DFT results

Compound	Symmetry	Theory	Result
Bi₂P₄O₁₃	C2/c	r²SCAN	static dielectric constant 14
CsCrP₂O₇	P2₁/c	r2SCAN+U	rms displacement along one axis at 0 K (Cs) 0.044 Å; rms displacement along one axis at 0 K (Cr) 0.037 Å; rms displacement along one axis at 0 K (P) 0.039 Å; rms displacement along one axis at 0 K (O) 0.059 Å